revTPSS predicts that stannite copper zinc tin sulphide (remark: doubtful: the gap is so narrow that the bands may be crossed or inverted) has a calculated band gap of 0.13 eV.

r2SCAN-L predicts that Nb4N5 (I4/m) has a density of states within about 0.4 eV of the Fermi energy of 0.242 states/eV per atom.

r2SCAN+rVV10 gives a (100)-oriented In2GaAl2As5 surface (C2) (18.5 Å thick layer) an E_vac − E_CBM of 3.60 eV.

MACE-MPA-0 (machine-learned potential) gives neutral antisite Mn on the Y sublattice in cubic Co4 Mn1 Y1 (F-43m) (24-atom host supercell, chemical potentials taken from the elemental phases) a formation energy of 1.12 eV.

PBEsol gives the (001) surface of Ti2Mo6Al (C2/m) (9.6 Å film) a density of states within about 0.2 eV of the Fermi energy of 0.866 states/eV per atom.

PBEsol gives the (100) surface of K3F2Br (Immm) (4.3 Å film) an IP of 5.36 eV.

HISS gives the (11-20) surface of MgTi3O6 (R-3) (5.2 Å film) an E_vac − E_CBM of 3.12 eV.

PBEsol gives the (110) surface of Sc4RuPd3 (P4/mmm) (6.8 Å film) a vacuum work function of 3.95 eV.

r²SCAN gives a neutral N vacancy (site 2 of 4) in Ti4Nb3N7 (C2/m) (42-atom cell) a mean outward relaxation of the nearest neighbours around the defect of 0.032 angstrom and a greatest distance moved by any host atom of 0.137 angstrom.

PBEsol gives a (110)-oriented Nb5S2 surface (I4/mmm) (11.8 Å thick layer) a density of states within about 0.2 eV of the Fermi energy of 0.794 states/eV per atom.

r²SCAN gives a (100)-oriented Mn3Ni surface (I4/mmm) (3.5 Å thick layer) a vacuum work function of 3.71 eV.

SCAN+rVV10 gives a (11-20)-oriented BaPt surface (P63/mmc) (12.5 Å thick layer) a vacuum work function of 2.58 eV.

EAM (force field) gives CoNi5 (P4/mmm) a volume of 10.9 A^3/atom.

SevenNet-0 (machine-learned potential) gives a neutral I interstitial in Bi2InSe4I (C2/m) (24-atom cell, from the pure elements) a formation energy of 0.74 eV.

r2SCAN+D3(BJ)-ATM gives Hf substituting for Pt in PtIn2 (Fm-3m) (1 in 8) a substitution energy E_sub of 3.46 eV.

r²SCAN predicts that Cd substituting for Y in perovskite YGaO3 (Pnma) (1 in 8) has a total magnetization of the cell of 1 μB and a highest spin moment of any atom of 0.273 μB.

r2SCAN+SOC predicts that Sb_Sn in NbNiSn (P63/mmc) (on 1 of 12 sublattice sites) (remark: doubtful: it includes the strain energy of another functional's geometry) has a substitution energy E_sub of 0.04 eV.

optB86b-vdW predicts that Sb8Te3 (C2/m) has a density of states within about 0.4 eV of the Fermi energy of 0.206 states/eV per atom.

HSE06 predicts that a (11-20)-oriented Na2SrO2 surface (P-3m1) (11.2 Å thick layer) has an E_vac − E_CBM of 1.28 eV.

r²SCAN predicts that Sc4CNSe2 (P2/m) has a length of lattice vector a of 6.003 angstrom, a lattice parameter b of 3.470 angstrom and a c of 6.395 angstrom.

PBEsol predicts that a (111)-oriented L12 TaRh3 surface (Pm-3m) (4.4 Å thick layer) has a density of states within about 0.2 eV of the Fermi energy of 1.071 states/eV per atom.

WC gives a (11-20)-oriented ZrTi2Pt3Si3 surface (P3m1) (8.4 Å thick layer) (remark: doubtful: it includes the strain energy of another functional's geometry) a γ_surf of 2.30 J/m2.

HSE12s gives the (110) surface of Ta5Cu (C2/m) (12.8 Å film) a density of states within about 0.2 eV of the Fermi energy of 0.770 states/eV per atom.

r²SCAN predicts that a (100)-oriented SrIn5 surface (Cmmm) (9.4 Å thick layer) has a γ_surf of 0.52 J/m2.